First-principles data

N in place of one Si atom in the top plane of the Mo/Si-terminated tetragonal MoSi2(110) surface, N relaxes off the site
functional: RPBE on rescaled rev-vdW-DF2 geometries
remark: the same calculation in rev-vdW-DF2 missed its lab check on pure metals
substitutional impurity formation energy (μ_N set by gaseous NH<sub>3</sub> minus 3/2 H<sub>2</sub>, μ_Si by bulk solid Si): 1.88 eV
segregation energy E<sub>seg</sub> with respect to the same type of site at a depth of 4.5 Å (negative if this site is favoured): -2.47 eV